Q: What does DFT-PBE give for L10 CuNi?
A: The lowest Γ-point phonon frequency excluding acoustic modes (imaginary reported as negative) is 186.6 cm-1.

Q: What does DFT (LDA) give for LaScAl2O6 in R32?
A: The formation energy from the elements is -3.7 eV/atom.